Simulation summary

## boron adatom on boron-precovered ruthenium (0001) (23.9 × 10¹⁴ preadsorbed atoms/cm²), surface cell area 1.59 nm²
r2SCAN+rVV10//rev-vdW-DF2 results
remark: the same calculation in rev-vdW-DF2 missed its lab check on clean surfaces; the search may have missed a lower arrangement of the layer; the clean surface's cell may differ in width
E_ads − E_ads(clean surface), positive if weaker: -0.13 eV